DFT results

| Compound | Space group | Functional | Remark | Total magnetic moment per atom [μB per atom] |
|---|---|---|---|---|
| BaSrNbSiO6 | F-43m, No. 216 | GGA-PBEsol | the magnetic order is undecided | 0.1 |
| GeTa2O6 | C2/c | r2SCAN+rVV10 | - | 0.0 |
| melilite-type Na2ZnV2O7 | - | r2SCAN+rVV10 | - | 0.0 |
| olivine MgMnSiO4 | - | r2SCAN+U | - | 0.0 |
| TaAu3 | Pm-3m | r²SCAN | - | 0.0 |
| intermetallic HfTa5Nb6 | Immm, No. 71 | r²SCAN | - | 0.0 |
| Ni5SiB | P4/mmm, No. 123 | r²SCAN | the magnetic order is undecided | 0.1 |
| La3ZnSi2 (lanthanum zinc silicide) | Cmcm, No. 63 | r2SCAN+rVV10 | - | 0.0 |